[r²SCAN on HSE06 geometries] monoclinic HfO2 [P21/c], Al on Hf's site next to Ti on Hf's site, charge 0, spin 1/2, about C1 symmetry, nucleus: Hf with 7 O at 2.02 to 2.26 Å, 2.26 Å from the atom with the most spin (remark: a lower, rearranged state exists): net spin on the atom (in its Voronoi cell) = -0.011 electrons
[r²SCAN on HSE06 geometries] 4H-SiC [P6₃mc], complex formed by a Mg atom occupying a Si lattice site and an O atom occupying a C lattice site, 4H polytype, charge -1, spin 1/2, on the hexagonal site of C and the quasi-cubic site of Si, about Cs symmetry, nucleus: C with 4 Si at 1.88 to 1.89 Å, 4.45 Å from the atom with the most spin, mean of 2 alike: net spin on the atom (in its Voronoi cell) = 0.019 electrons